H_i in a-InGaZnO$_4$ (quench rate 270 K/ps) (averaged over sites) was studied in DD-PBE0 (remark: a learned potential made the glass; not checked against measurements; in r2SCAN it would probably ionise first at some sites), where its lowest elementary-step migration energy of metal-bound H to another metal, charge -1 equals 0.85 eV. Within rev-vdW-DF2, the band of the C-H stretch of CH bonded to two C and Hf (5 modes per cell) at the reacting site after the step O-Hf(C5H5)(NMe2)2* → O-HfH(C5H5)(NMe2)* + MeN=CH2 (earlier: HfCp(NMe2)3 binds at O-H and loses NMe2 as HNMe2) on (101)-oriented alpha-cristobalite SiO$_2$ with 4.9 Q3 Si-OH surface sites per nm² (1.6 nm² supercell) (remark: the product may have lower forms) is found to have a ⟨d⟩ of the stretching bonds of 1.089 Å.